- Ru(C2H5)(CO)2* → Ru(CO)2* + C2H5* on Ru(10-15): rev-vdW-DF2 (remark: this method missed its lab check) activation barrier relative to the adsorbed reactant 0.23 eV
- the reaction SiF3I* → SiF3* + I* on Si-terminated C54-TiSi2(111): r2SCAN+rVV10//rev-vdW-DF2 (remark: the same calculation in rev-vdW-DF2 missed its lab check) activation barrier relative to the adsorbed reactant 0.33 eV, E_TS relative to the gas-phase reactant -0.01 eV
- CH3NCHCH(ads) → CH3NCHC(ads) + H(ads) on CoSi(100) with mixed Co/Si termination: optB88-vdW//rev-vdW-DF2 (remark: the same calculation in rev-vdW-DF2 missed its lab check; the barrier may be too low, as DFT didn't follow the whole path) activation barrier relative to the adsorbed reactant 0.70 eV
- SiH2N(CH3)2(ads) → N(CH3)2(ads) + SiH2(ads) on TaSi2(10-12) with Si termination: rev-vdW-DF2 (remark: this method missed its lab check; the barrier may be too low, as DFT didn't follow the whole path) activation barrier relative to the adsorbed reactant 0.53 eV
- CHCCC* → CHC* + C2* on Mo(321): RPBE//rev-vdW-DF2 activation barrier relative to the adsorbed reactant 0.39 eV
- SiIOC(CH3)(CHC(CH3)(O))* → SiOC(CH3)(CHC(CH3)(O))* + I* on the Ru/Si-terminated (110) surface of CsCl-type RuSi: rev-vdW-DF2 (remark: this method missed its lab check) activation barrier relative to the adsorbed reactant 0.24 eV
- Co(PF3)* → Co* + PF3* step on silicon-terminated CoSi2(111): r2SCAN+rVV10//rev-vdW-DF2 (remark: the same calculation in rev-vdW-DF2 missed its lab check; the barrier may be too low, as DFT didn't follow the whole path) activation barrier relative to the adsorbed reactant 1.80 eV
- the reaction CH3N(CH3)CH2CN(CH2)CH3* → CH3N(CH3)CH2CN(CH)CH3* + H* on Al/Co-terminated CoAl(110): optB88-vdW//rev-vdW-DF2 (remark: the same calculation in rev-vdW-DF2 missed its lab check) activation barrier relative to the adsorbed reactant 0.38 eV
- the reaction CH3CCHC* → CH2CCHC* + H* on Ni/Si-terminated NiSi(111): rev-vdW-DF2 (remark: this method missed its lab check) activation barrier relative to the adsorbed reactant 1.29 eV
- CH3N(CH)CH2(ads) → CH3N(CH)CH(ads) + H(ads) on IrAl(110) with mixed Al/Ir termination: r2SCAN+rVV10//rev-vdW-DF2 (remark: the same calculation in rev-vdW-DF2 missed its lab check) activation barrier relative to the adsorbed reactant 0.89 eV
- the reaction Al(CH3)ClI* → Al(CH3)Cl* + I* on Al-terminated Al3Ti(110): RPBE//rev-vdW-DF2 activation barrier relative to the adsorbed reactant 0.03 eV, E_TS relative to the gas-phase reactant -0.96 eV
- reaction Al(C2H5)3* → Al(C2H5)2* + C2H5* on Al/Ni-terminated NiAl(110) precovered with 2.1 CH2CHCH2 per nm², 0.94 nm² cell: optB88-vdW//rev-vdW-DF2 (remark: the same calculation in rev-vdW-DF2 missed its lab check on clean surfaces' barriers; only an estimate, as no saddle converged) activation barrier relative to the adsorbed reactant 0.26 eV, E_TS relative to the gas-phase reactant -0.99 eV, difference in gas-referenced transition-state energy between the covered and clean surfaces (covered − clean) -0.01 eV